Calculated properties

RuAl (space group Pm-3m), random substitution of aluminum by rhenium, concentration 6% on the aluminum sublattice, 2.8 per 100 sites overall, frozen ions, orientationally averaged
functional: LDA + Kubo-Greenwood on PBEsol geometries
residual resistivity: 17.0 μΩ cm
residual resistivity per defect concentration: 6.0 μΩ cm per % of sites

Rh (space group Fm-3m), random substitution of rhodium by zirconium, 12.0 defects per 100 lattice sites, static lattice, directionally averaged
functional: LDA + Kubo-Greenwood on PBEsol geometries
residual resistivity: 38.2 μΩ cm
residual resistivity per defect concentration: 3.2 μΩ cm per % of sites

Al<sub>3</sub>Sc (space group Pm-3m), random substitution of aluminum by indium, concentration 33% on the aluminum sublattice, 25.0 per 100 sites overall, frozen ions, orientationally averaged
functional: r²SCAN + Kubo-Greenwood on PBEsol geometries
remark: over 15% unsure, as the sampled cells differ
residual resistivity: 12.7 μΩ cm
residual resistivity per defect concentration: 0.51 μΩ cm per % of sites

Al3Y (space group P63/mmc), randomly placed Y vacancies, 6.2 per 100 lattice sites, or 25% of the Y sites, atoms at rest, averaged over directions
functional: LDA + Kubo-Greenwood on PBEsol geometries
remark: a cell changed shape, which a film might not allow
residual resistivity: 77.3 μΩ cm
residual resistivity per defect concentration: 12 μΩ cm per % of sites

NiSi (space group Pnma), random substitution of silicon by zirconium, concentration 24% on the silicon sublattice, 12.0 per 100 sites overall, frozen ions, orientationally averaged
functional: PBEsol + Kubo-Greenwood
remark: the lattice partly rebuilt itself on relaxing; a cell changed shape, which a film might not allow; not fully relaxed
residual resistivity: 203 μΩ cm
residual resistivity per defect concentration: 17 μΩ cm per % of sites

amorphous Ni54Al36O10, melt-quenched, atoms at rest
functional: PBEsol + Kubo-Greenwood
remark: the same calculation in r2SCAN missed its lab check on glasses; its elements have begun to separate, so it may depend on the cell's size; a learned potential made the glass
residual resistivity: 121 μΩ cm

Ir (space group Fm-3m), randomly placed Nb atoms on Ir sites, 2.9 per 100 lattice sites, atoms at rest, averaged over directions
functional: r²SCAN + Kubo-Greenwood on PBEsol geometries
remark: spin-orbit coupling, which is left out, would probably raise it
residual resistivity: 7.8 μΩ cm
residual resistivity per defect concentration: 2.7 μΩ cm per % of sites

W (space group Im-3m), random substitution of tungsten by iridium, 12.0 defects per 100 lattice sites, static lattice, directionally averaged
functional: LDA + Kubo-Greenwood on PBEsol geometries
residual resistivity: 49.2 μΩ cm
residual resistivity per defect concentration: 4.1 μΩ cm per % of sites